Simulation summary

Calculations on ZrTi₂Zn₃ in P4/mmm with r2SCAN meta-GGA yield a shear modulus of 54.1 GPa, a modulus of elasticity of 140 GPa, a Poisson ratio of 0.29, a mass per unit volume of 6.52 g/cm³, a bulk modulus B of 114 GPa and a universal elastic anisotropy (AU) of 3.1.